First-principles data

We ran rev-vdW-DF2 on PbSiC2 (Pmm2, #25) (cell parameters taken from SnSiC2) and found that its calculated Eg is 0.0 eV.
We ran DFT-HSE06 on Ag4La3SbO4S4 (I4mm) (remark: doubtful: it includes the strain energy of another functional's geometry) and found that its formation energy is -1.8 eV atom⁻¹.